Simulation summary

formula; symmetry; case; method; remark; computed band gap [eV]
Nb6VPd; I4/mmm; (100) surface, 6.9 Å film; HSE06; -; 0.00
W2VNbO10; C2; -; HSE06; doubtful; 1.39
ZnSr2GeN (010) surface; P21/m; 3.8-Å-thick slab; HSE06; -; 0.91
Ni2YSiP; I4mm; -; PBEsol+DMFT; -; 0.00
SnAg2RaS4 (010) surface; I222; 10.8-Å-thick slab; HSE12s; -; 2.38
Bi3SbS2Se2Te2; Pm; -; GW (G₀W₀@r2SCAN); -; 0.72
Hf2Se3 (010) surface; P21/m; 5.5-Å-thick slab; PBEsol; -; 0.00
Sr2OTe; Cmcm; (010) surface, 14.6 Å film; HSE06; -; 1.39
ZrPdAg; P63/mmc; -; r2SCAN+D3(BJ)+SOC; -; 0.00
SrHOI (11-20) surface; P63mc; 8.4-Å-thick slab; HSE06; -; 4.73
Ir4BaSi4 (001) surface; I4/m; 6.1-Å-thick slab; HSE06; -; 0.00
CoRu4; -; (0001) thin film, approx. thickness: 11 Å, orientation: {111} (parent cubic basis), substitution: Cu for outermost Ru; HISS; -; 0.00